Simulation summary

We ran RPBE on r2SCAN geometries on amorphous TaC with one added Mg atom (largest-void insertion with ionic relaxation, mean of the per-site values) (remark: not checked against measurements; a learned potential made the glass; an estimate, as the glass settled further at some sites; the glass settled further at some sites) and found that its solution energy (against bulk Mg) is -0.35 eV.
We ran rev-vdW-DF2 on the band of the antisymmetric N-H stretch of NH2 bonded to Si (one mode per cell) at the reacting site after the step Ru(chd)(CO)3 → Ru(chd)(CO)2* + CO (chd = 1,3-cyclohexadiene) on β-Si3N4(0001) with 6.0 NH2 and 6.0 NH per nm² (1.5 nm² cell) (remark: the product may have lower forms) and found that its mean length of the stretching bonds is 1.023 Å.
When Ni_Sn in rutile tin(IV) oxide (P42/mnm) (lowest-energy configuration for each charge state) is calculated with r2SCAN (remark: not checked against measurements), the lowest principal value of the elastic dipole (positive if it expands the crystal) (charge 0) is -15.7 eV, the middle principal value of the elastic dipole (positive if it expands the crystal) (charge 0) is -13.3 eV and the highest principal value of the elastic dipole (positive if it expands the crystal) (charge 0) is -11.3 eV.
When a single W adatom on Ag(111) under 3% of biaxial tension is calculated with r2SCAN+rVV10, the distance to the nearest Ag atom (at its lowest site) is 2.74 Å, the height above the clean surface's outermost atom (at its lowest site) is 2.06 Å, the Bader charge (at its lowest site) is 0.23 e, the magnitude of its Hirshfeld spin moment (at its lowest site) is 4.33 μB and the energy in the hcp hollow less that in the fcc hollow is 0.015 eV.
When Ag_Ga in gallium aluminum phosphide (Ga3AlP4) (P-43m) (ordered phase of the alloy) is calculated with HSE06 (remark: less sure for a partly filled d or f shell; a charge may not be stable), the transition level above valence band (+1/0) is 0.03 eV and the transition level below conduction band (+1/0) is 2.26 eV.
When carbon on the oxygen site near the interface of a-Al2O3 on a-In3GaZn2O8 (2.3 Å into the a-In3GaZn2O8 from interface 1) is calculated with HSE06 (remark: one site in one model; one charge is only metastable; the glass itself may hold the carrier; a nearby site is lower; a lower state of another sort isn't counted; includes a wider rearrangement of the stack; an unsure charge correction; this method missed its lab check), the transition level above valence band of amorphous In3GaZn2O8 (+6/+4) is 2.64 eV.
We ran ωB97M-V/C-PCM//B3LYP-D4 on aqueous acid attack by H3O⁺ on cluster-modeled ZrO2 (Zr(OH)F2-OZr(OH)3) with hydrolytic Zr-O bond rupture (3 extra explicit H2O, [etchant] = 1 M, hydrolysis pathway) (remark: this method missed its lab check; the change with temperature is unreliable; the metal has fewer neighbors than in many solids, so may react far more easily than its film; the metal may hold too few waters; ωB97M-V's barriers on metals are below measured ones; forms with a further bridge, which can be much lower, were left out) and found that its log10 of the Eyring rate per bond in s⁻¹ (80 °C, 1 mol/L of etchant) is 2.5 and its log10 of the Eyring rate per bond in s⁻¹ (160 °C, 1 mol/L of etchant) is 4.3.
We ran LAK on r2SCAN geometries on AlAs (F-43m) at a substitutional Mg doping level of 3.4×10²⁰ cm⁻³ (Al-site dopant fraction x = 1.56%) (periodic dopants in the neutral charge state, lattice vectors of the r2SCAN-relaxed undoped host, spin-orbit effects omitted) (remark: not checked against measurements) and found that its Fermi level below the valence band edge is 0.083 eV and its Fermi level below the conduction band edge is 2.215 eV.
When thermal ALD of Ti5Si3 on Si/Ti-terminated Ti5Si3(0001) from Ti(CH3)2Cp2, then Si2H6 (doses: 10 Pa for 2 s then 100 Pa for 10 s, with 5 s purges) is calculated with a mean-field microkinetic model on r2SCAN+rVV10//rev-vdW-DF2 (worse than guessing on published processes) (remark: this model missed its lab check; the model has no sink for the precursor's carbon, so any that stays limits growth; no growth of Ti5Si3, with solid SiC favoured; that may be false, as this functional puts deposition too far uphill), the net Si growth per cycle (300 °C) is 0.00 atoms/nm², the net Ti growth per cycle (300 °C) is 0.00 atoms/nm², the net Si growth per cycle (400 °C) is 0.00 atoms/nm² and the net Ti growth per cycle (400 °C) is 0.00 atoms/nm².
We ran r2SCAN+rVV10 on the reaction Zn-O + NH3 → Zn-NH2 + H-O of one molecule with one Zn-O bond in amorphous ZnSnO3 (at one 1.92 Å bond picked for a low transition state, with the attacked Zn bonded to 4 O, and the leaving O to 2 Zn and 1 Sn at angles of 123° and 125° to the bond) (remark: barely checked against measurements; a learned potential made the glass; other bonds change too; probably about 0.2 eV too low, to judge by coupled cluster on molecules; the search is unsure in glasses with a metal; the attacked bond doesn't fully break) and found that its transition-state energy (relative to the free gas and the empty glass) is 0.85 eV.
When the band of the skeletal bend at CH bonded to two C and Ru (mixed with the bend of CH bonded to two C and Ru; skeletal bend at Ru bonded to five C and two O; the higher in wavenumber of 2 such; one mode per cell) at the reacting site before the step O-Ru(EtCp)* + N2H4 → O-Ru(NHNH2)* + EtCpH (earlier: Ru(EtCp)(dmpd) binds at O-H and loses dmpd as Hdmpd; dmpd = 2,4-dimethylpentadienyl) on α-cristobalite SiO2(101) surface with 4.9 single silanol groups per nm² (A_cell = 1.6 nm²) is calculated with PBEsol (remark: not checked against measurements; another conformer than in r2SCAN+rVV10), the infrared intensity (per cell, field normal to the surface) is 0.1 km/mol.
When an O atom (bonded to 2 Ga and 1 Zn; 2.91 Å from the defect) at interstitial H (charge -1; as H on metal; nearest metals Ga at 1.5 Å, Ga at 2.6 Å, Ga at 2.8 Å, Ga at 3.1 Å and Zn at 3.1 Å) in amorphous Ga-Zn oxide (Ga:Zn = 2:1) is calculated with r2SCAN (remark: not checked against measurements; a learned potential made the glass; usually not the lowest form at this charge; includes a lasting rearrangement of the glass; without the cell's charged background, about 0.2 eV higher per unit of positive charge; with the core hole its sign may differ), the initial-state O 1s binding-energy shift (relative to its element's mean in the defect-free film) is 0.04 eV and the initial-state O 1s binding-energy shift (relative to the same atom without the defect) is -0.18 eV.
We ran optB86b-vdW on a bilayer of WSSe (S-W-Se from the bottom) on WSSe (Se-W-S from the bottom) in AbA BcB stacking (at +4% biaxial strain, sites lettered from the bottom, anions in capitals) (remark: not checked against measurements; sensitive to the choice of valence shells) and found that its interlayer spacing between the facing atomic planes is 2.977 Å.
We ran r2SCAN on a Ga atom (bonded to 4 O; to 5 O without the defect; 3.44 Å from the defect) at an O vacancy holding one H (charge +1; as H on metal; the missing O was bonded to 1 Ga and 2 Zn; nearest metals Zn at 2.0 Å, Ga at 2.1 Å, Zn at 2.3 Å, Ga at 2.9 Å and Ga at 3.2 Å) in a-GaZnO (Ga:Zn = 1:1) (remark: not checked against measurements; a learned potential made the glass; without the cell's charged background, about 0.2 eV higher per unit of positive charge; with the core hole its sign may differ) and found that its initial-state Ga 1s binding-energy shift (relative to its element's mean in the defect-free film) is 0.23 eV and its initial-state Ga 1s binding-energy shift (relative to the same atom without the defect) is 0.38 eV.
When an unsupported (101) slab of rutile GeO2 (space group P42/mnm) containing 6 cation layers (2×1 in-plane cell, NH takes the place of 2 of the oxygen atoms per 46 Å² of each surface) is calculated with r2SCAN on r2SCAN+rVV10 geometries (remark: not checked against measurements), the surface energy (mean of both faces, relative to the crystal and free NH3 and H2O at 0 K) is 1.64 J/m2, the energy relative to the bulk rutile (P42/mnm) phase and free NH3 and H2O at 0 K is 395.4 meV per cation and the energy change from the bare film (per O replaced by NH, taking up NH3 and giving off H2O, negative if favorable) is -0.218 eV.
When the reactant complex of the gas-phase abstraction Rh(EtCp)(CO)2 + O → Rh(cyclo[C(CH2CH2)CHCHCHCH])(CO)2 + OH (S = 1) is calculated with ωB97X-D3(BJ), the C-H distance (bond that the reaction breaks) is 1.10 Å, the C-H Mayer bond order (bond that the reaction breaks) is 0.97, the O-H distance (bond that the reaction forms) is 2.65 Å and the O-H Mayer bond order (bond that the reaction forms) is 0.00.